Simulation summary

| compound | space group | case | method | result |
|---|---|---|---|---|
| Sc₂Fe₃Pt | P6₃/mmc | - | DFT-r2SCAN | L* (CIELAB colour) 78; CIELAB a* (+ red, − green) 3; b* coordinate in CIELAB colour space 4; C* 5 |
| La₂MnSnSe₅ | Cmc2₁ | 119Sn Mössbauer spectrum | r²SCAN+rVV10 | Sn IS vs. CaSnO₃ or SnO₂ 3.68 mm/s; QS(Sn) 0.77 mm/s; electric field gradient V_zz at Sn -9.33 ×10²¹ V/m²; electric field gradient asymmetry η at the tin nucleus 0.02 |